DFT results

Formula; Symmetry; Theory; Result
TiAu₂Cu₂O₄; P2₁/m; r2SCAN+U; "mass density 9.56 g/cm³; energy above the lowest-energy combination of other phases 84 meV per atom; density of states at the Fermi level 0.14 per eV per atom"
SnZn₂Sr₂N₄; R3̄m; DFT-r2SCAN; bulk elastic modulus 132 GPa
Sc₂ZnS₄; Fd3̄m; r2SCAN+rVV10; magnetization M 0.00 μB/atom
NiZrAsH; P6̄m2; DFT-r2SCAN; cell volume per atom 12.2 Å^3/atom